DFT results

zinc-blende GaP (space group F-43m), nearest-neighbor V_P–H_i pair, lowest formation energy configuration for each q; DFT-HSE06 (remark: not checked against measurements); (+2/0) defect level above the top of the valence band 0.87 eV; pressure dependence of the (+2/0) level above EV, d(ET − EV)/dP -72 meV/GPa; pressure derivative of the (+2/0) level depth below the conduction-band minimum 52 meV/GPa
Ta(CH3O)2 surface species on a TaSi2(10-12) slab with silicon termination; rev-vdW-DF2; closest Ta(ads)–Si(surf) contact 2.56 angstrom; nearest-neighbor distance from adsorbate Ta to surface Ta 3.15 angstrom; closest O(ads)–Si(surf) contact 1.78 angstrom; largest Ta-O bond length inside the adsorbate 2.25 angstrom; largest C-O bond length inside the adsorbate 1.45 angstrom
Si(100)-2×1 surface saturated with H–Si–Si–OH dimers, all oriented the same way within a row, N atom (in N2, which has no bond to the surface; bonded to N; one of 2 alike) of reacted N2O (split into N2 (with no bond to the surface) and O (on Si)), adsorbate coverage of 0.85 per nm²; r2SCAN on r2SCAN+rVV10 geometries (remark: other products may be lower); ground-state Bader charge of N -0.07 e
B1-phase Al0.83Sc0.17N with Ga occupying 50% of cation sites, no applied stress, one SQS realization with cell contents Ga24Al16Sc8N48; r2SCAN+rVV10; CN_eff(Ga) 5.9; mean bond length at Ga sites 2.105 angstrom; CN_eff(Sc) 5.9; mean bond length at Sc sites 2.171 angstrom; CN_eff(Al) 5.9; mean bond length at Al sites 2.061 angstrom
InGaZnO4 in the amorphous state, O atom (bonded to 1 In and 2 Ga; to 1 In, 1 Ga and 1 Zn without the defect; 2.26 Å from the defect) at interstitial H (charge -1; as a hydroxyl; nearest metals Zn at 2.5 Å, Ga at 2.7 Å, Zn at 2.7 Å, In at 2.8 Å and Zn at 2.8 Å); DFT-r2SCAN (remark: not checked against measurements; a learned potential made the glass; metals trap two of the electrons, and in HSE06 such forms are almost never as stable as charge +1; includes a lasting rearrangement of the glass; without the cell's charged background, about 0.2 eV higher per unit of positive charge; with the core hole its sign may differ); O 1s XPS binding energy shift (initial-state approximation) referenced to the mean of all O sites in the defect-free film -0.10 eV; initial-state O 1s core-level shift (CLS) from the same atom's binding energy in the pristine structure -0.13 eV
Na3Pt4Ge4 (space group I-43m), r2SCAN structure; r2SCAN with spin–orbit coupling + Boltzmann transport with a constant relaxation time (remark: the same calculation in r2SCAN missed its lab check on Hall coefficients for a constant mean free path); ordinary Hall effect (OHE) coefficient at 295 K (weak field, negative for electrons) 0.242 ×10⁻¹⁰ m³/C
an isolated pair of neutral Ne and Ru atoms, lowest electronic state found; scalar-relativistic r2SCAN; excitation energy from the lowest to the next electron configuration found at 2.2 Å 0.14 eV; excitation energy from the lowest to the next electron configuration found at 2.4 Å 0.10 eV; excitation energy from the lowest to the next electron configuration found at 2.6 Å 0.07 eV; excitation energy from the lowest to the next electron configuration found at 2.8 Å 0.04 eV; excitation energy from the lowest to the next electron configuration found at 3 Å 0.03 eV
P21/c monoclinic phase of ZrO2 with Ge dopants occupying 6.25% of cation sites, epitaxial constraint: polar phase (001), biaxial strain +2%, orientation of lowest energy for this phase, 1 SQS, Zr30Ge2O64; r2SCAN+rVV10 (remark: not checked against measurements); relative energy with respect to the ferroelectric Pca2_1 film -55.3 meV per formula unit
gas-phase reaction Ge(CH2Ph)Cl3 → GeCl3 + CH2Ph; ωB97M(2)//PBE0-D3(BJ); ΔH_diss(298 K) of the bond 289.5 kJ mol⁻¹
initially bare TiN(100), then modified (N replaced by O: 8.4 per nm²), recoil ejection of Ti from the surface, kick along the outward normal to the Ti atom, which has 2 Ti-N and 3 Ti-O bonds to the surface and lies 0.36 Å below the highest atom, 0.71 nm² cell at 0 K, one trajectory after a recoil of 6.922 eV; r2SCAN molecular dynamics; normal kinetic energy of the Ti atom at 111.95 fs 0.80 eV; normal kinetic energy of the Ti atom at 142.83 fs 0.60 eV
rutile GeO2 (space group P42/mnm), W on Ge's site, in its lowest form at each charge; DFT-HSE06 (remark: the supercell may bias an open shell's anisotropy; not checked against measurements); (+2/+1) charge transition level above the VBM at -1.5% hydrostatic volume change 1.477 eV; (+2/+1) charge transition level above the VBM at +1.5% hydrostatic volume change 1.540 eV; (+2/+1) charge transition level above the VBM at -2% biaxial strain in the (001) plane 1.363 eV; (+2/+1) charge transition level above the VBM at +2% biaxial strain in the (001) plane 1.706 eV; defect level E(+2/+1) − Ev, uniaxially stressed along [100] to -1% strain 1.492 eV; defect level E(+2/+1) − Ev, uniaxially stressed along [100] to +1% strain 1.539 eV
CF2C(O)CHC(CF3)O on Cu(111); rev-vdW-DF2 (remark: this method missed its lab check); formation energy relative to H2O(g), CH4(g), HF(g) and H2(g) 9.69 eV
trimethyl(pyrrolidino)silane adsorbed on amorphous SiO2 with 2.1 OSiMe3 and 2.1 OH per nm², adsorbed without dissociation, 0.69/nm²; ωB97M-V//r2SCAN+rVV10 (remark: not checked against measurements; one small patch, and a learned potential made the glass; the surface is metastable, as it has a lower form); adsorbate binding energy Eb (more negative = stronger binding) -0.80 eV
a rearranged form of fluorinated monoclinic ZrO2(-111), with F, after replacing 1.5 O per nm² by 2 F each, 1.33 nm² cell; r2SCAN+rVV10 (remark: a rebuilt layer, which a real surface needn't reach; from a provisional projection); average ICOHP of intact back bonds to F and O before modification, for surface Zr that bonds to 1 added F -3.78 eV; post-modification mean ICOHP of intact back-bonds to F and O at surface Zr sites with 1 added F -3.97 eV
bare Ru(0001) slab, reaction RuO4 → RuO3* + O* at a full inhibitor layer of ethanethiol (bound by EtSH → C2H5S* + ½ H2; 6.3 per nm²), 1.57 nm² supercell; r2SCAN+rVV10 (remark: the inhibitors move aside, over an unknown barrier); smaller reactive Ru-O separation at the transition state 2.02 angstrom; longer forming-or-breaking Ru-O distance at the TS 2.54 angstrom
Zn_i in a-SiCN:H ([H] = 21 at.%), εF = Eg/2, referenced to the VBM; DD-PBE0 on r2SCAN geometries (remark: not checked against measurements; the glass is a bond-switching model; no lower charge was tried; the guest binds to a flaw of the glass in some cells); most stable charge state 0.00 e
C absorbed interstitially just under the (111) surface of Pd, 1.7 carbon atoms per nm², in the most stable of the sites lying 2.15 to 4.3 Å under the surface; rev-vdW-DF2; vibrational wavenumber of C in the frozen host (lowest of its three modes) 510 cm^-1; ν_mid(C) (middle of 3 modes, fixed host) 513 cm^-1; highest of the three vibrational frequencies of C (host atoms fixed) 520 cm^-1
Ta (space group Im-3m), substitutional Cu on the Ta site at the 1/2⟨111⟩ edge dislocation, dislocation with b = 1/2⟨111⟩ lying along ⟨112⟩ in the (110) slip plane, defect–image distance 8.0 Å along the line; DFT-PBEsol; dNN(Cu) at the dislocation core 2.52 angstrom; Löwdin Q(Cu), core site 0.70 e; separation between the most favourable binding site and the centre of the dislocation core 1.3 angstrom; Voronoi excess volume of its most favourable core site before segregation -3.2 %
Al3Sc (space group Pm-3m), Mo_Sc; optB86b-vdW on r2SCAN geometries (remark: not checked against measurements); heat of solution of molybdenum (references: bulk Mo and bulk Sc) 1.75 eV
pseudomorphic Al0.25Ga0.75As on GaAs(001), mean line of the regular Ga atoms inside the GaAs in a stack; HSE06 ΔSCF (remark: one small model of the interface; the alloy is an ordered stand-in); Ga 2p binding energy relative to gas-phase GaCl3 (solid referenced to the GaAs valence band maximum, gas to the vacuum level) -9.68 eV
the reaction Zn(C2H5)(hfac)* → Zn(C2H5)* + hfac* on Ir(111), hfac: hexafluoroacetylacetonate; harmonic transition-state theory on RPBE//rev-vdW-DF2 (remark: the reactant is unbound in this method, so this means little); log10 of the forward rate coefficient in s⁻¹ at 200 °C 10.9; log10 of the forward rate coefficient in s⁻¹ at 300 °C 11.3; log10 of the forward rate coefficient in s⁻¹ at 400 °C 11.7
elementary step HF* → F* + H* on the Si-terminated (111) surface of C54-TiSi2; harmonic transition-state theory on optB88-vdW//rev-vdW-DF2 (remark: the same calculation in rev-vdW-DF2 missed its lab check on barriers); log10 of the forward rate coefficient in s⁻¹ at 200 °C 9.6; log10 of the forward rate coefficient in s⁻¹ at 300 °C 9.9; log10 of the forward rate coefficient in s⁻¹ at 400 °C 10.0; base-10 logarithm of the per-site reverse rate constant in s⁻¹ at 300 °C and unit coverages 0.1; log10 of the reactive sticking coefficient at 300 °C -2.1
tetragonal (P42/nmc) Hf0.5Zr0.5O2 with Nb on 6.25% of the cation sites and N on 3.12% of the anion sites, stress-free, one quasi-random Hf15Zr15Nb2O62N2 cell; DFT-HSE06 (remark: not checked against measurements); average high-frequency dielectric constant ε∞ 4.73
gaseous MoBr2(CO)4, name: dibromotetracarbonylmolybdenum; ωB97X-D3(BJ); stockholder (Hirshfeld) charge on Mo 0.30 e; Hirshfeld net atomic charge on each bromine -0.24 e; Hirshfeld charge on each CO ligand 0.05 e; Mo Hirshfeld spin population 1.35; unpaired spin population on each bromine from Hirshfeld analysis 0.21; Hirshfeld spin density on each carbonyl ligand 0.05
gas-phase dissociative ionization e⁻ + SnMe3(OAc) → SnMe2(OAc)⁺ + CH3 + 2 e⁻; PBE0-D3(BJ)//ωB97X-D3(BJ) (remark: not checked against measurements); thermochemical threshold at 0 K 8.72 eV
amorphous HfO2 with 6.7 OH per nm², reaction Hf(NMe2)4 → HfC8H24N4(H)* (in which the surface's O-H bond parts, with what it took from the surface in brackets; Hf(NMe2)4 = tetrakis(dimethylamido)hafnium) at a full inhibitor layer of butylphosphonic acid (bound by BuPO3H2 + OH* → PC4H10O3* + H2O; 3.3 per nm²), less one molecule per cell,, 1.19 nm² cell, gas at 10 Pa; transition-state theory on r2SCAN+rVV10 (remark: not checked against measurements; from a constrained structure, not a true saddle; one patch of a glass that a learned potential made; with estimated vibrations); log10(A / s⁻¹) for the reaction from the adsorbed state at 250 °C 9.9; log10 k_fwd (k_fwd in s⁻¹, adsorbed reactant) at 250 °C 9.5
the aqueous conversion of [Co(C2H5O7P2)(H2O)4]⁻ (octahedral, quartet, ligand bound by 2 phosphoryl O, protonated at alcohol O and phosphoryl O) to [Co(C2H5O7P2)(H2O)3]⁻ (trigonal bipyramidal, quartet, ligand bound by 2 phosphoryl O, protonated at alcohol O and phosphoryl O), balanced by liquid water; ligand, in any protonation state: 1-hydroxyethane-1,1-diphosphonate; LC-ωPBE-D3(BJ)/SMD//B3LYP-D4 with no outer waters (remark: not checked against measurements); Gibbs energy change under standard-state conditions at 25 °C 2.3 kJ mol⁻¹
gas-phase ion-pair formation e⁻ + GaH3(NHMe2) → GaH3⁻ + HNMe2⁺ + e⁻; r2SCAN-D4//ωB97X-D3(BJ) (remark: not checked against measurements); thermochemical threshold at 0 K 8.59 eV
N vacancy close to the interface between SiO2 and the underlying Si3N4, z = 3.1 Å into a-Si3N4 (z = 0 at interface 1), bonding neighbors: 3 Si; TASK (remark: one site in one model; a metastable level in HSE06; the glass itself may hold the carrier; a nearby site is lower; a lower state of another sort isn't counted; the same calculation in HSE06 missed its lab check); trap energy ET − EV for the -1/-2 transition, with respect to the a-Si3N4 valence band 4.01 eV
amorphous Si3N4 with 4.3 NH2 and 4.3 NH per nm², Mo(C6H6)2 adsorbed on a full inhibitor layer of acetic acid (bound by AcOH + NH2* → C2H3O2* + NH3; 4.3 per nm²), less one molecule per cell,, 1.16 nm² cell; transition-state theory on rev-vdW-DF2//r2SCAN+rVV10 (remark: not checked against measurements; a structure isn't fully relaxed; one patch of a glass that a learned potential made; the slab has a lower form; with estimated vibrations); activation energy of non-dissociative desorption at 250 °C (Arrhenius) 0.61 eV; base-10 logarithm of the rate constant for desorption of the intact molecule in s⁻¹ at 150 °C 9.1; base-10 logarithm of the rate constant for desorption of the intact molecule in s⁻¹ at 250 °C 10.5; base-10 logarithm of the rate constant for desorption of the intact molecule in s⁻¹ at 350 °C 11.4
Al (space group Fm-3m), (111) cleavage through a layer of substitutional V on Al sites, V areal density 3.63 nm⁻², i.e. 1 per 4 in-plane primitive cells, uncharged cell, interlayer spacing 2.30 Å at the cut; PBEsol on rescaled r2SCAN geometries (remark: not checked against measurements; may be of another magnetic state); change in unrelaxed cleavage energy per V atom with respect to the pristine crystal 0.61 eV; rigid-block cohesive strength estimated at the separation of maximum traction in r2SCAN 14.9 GPa; relative change in peak traction compared with the pure crystal, estimated at the r2SCAN peak opening 22.6 %
aqueous cleavage of the Si-O bond of Si(OH)-O at a corner of the prism Si6O9, on the edge between its two triangles, whose other corners bear H (a cluster model of SiO2) by water, model with 3 extra explicit waters, reacting associatively in pure water; ωB97M-V/SMD//B3LYP-D4 (remark: this method missed its lab check); ΔG of the reactant complex vs. separated reactants (25 °C) 15.6 kJ mol⁻¹; Gibbs free energy of the first transition state (Si-O bond formation) relative to the separated reactants at 25 °C 46.0 kJ mol⁻¹; Gibbs free energy of the first intermediate (adduct) relative to the separated reactants at 25 °C 42.3 kJ mol⁻¹; Gibbs free energy of the second intermediate (adduct) relative to the separated reactants at 25 °C 78.1 kJ mol⁻¹; relative Gibbs energy of transition state 3 (Si-O cleavage and 2 H transfers, separated reactants = 0, 25 °C) 96.3 kJ mol⁻¹; relative free energy of the product complex (PC) at 25 °C, with the sum of the isolated reactants set to zero 13.2 kJ mol⁻¹